compound & symmetry & case & functional & remark & DOS within ~0.4 eV of E$_{F}$ [states/eV per atom] \\
\hline
Ta4NbC5 & R-3m & Hf substituting for Ta (site 2 of 2), 25% Hf & LAK & - & 0.259 \\
CuAlTe2 & R-3m & Pb substituting for Cu, 1 in 7 & PBEsol & doubtful & 0.328 \\